Computed values

WO$_{2}$Cl$_{2}$(ads) → WOCl$_{2}$(ads) + O(ads) on WSi$_{2}$(112) (tetragonal, Si termination, I precoverage 5.6 nm⁻²), surface cell area 1.24 nm²
functional: rev-vdW-DF2
remark: the surface itself rearranges; counts from the reactant's rearranged layer; the top may be too high, as its layer is in a higher form than the reactant's; may include a further rebuilding of the surface
stretched W-O bond length in the TS geometry (bond breaking): 2.85 Å
absolute value of the transition-state imaginary frequency, frozen slab: 176 cm^-1
q$_{Bader}$(ads) at the TS: -3.09 e
ZPE difference between transition state and initial state: -0.03 eV